Calculated properties

* BaPbW2O6 (space group Fm-3m): r²SCAN (remark: doubtful: the cell and its end members may not have kept one structure) BaWO3–PbWO3 mixing energy (Pm-3m endmembers as reference) 1.112 meV/atom